compound	symmetry	system	method	surface energy γ [J m⁻²]
(101̄0) TaWN surface	P31m	9.0 Å thick film	PBEsol	2.83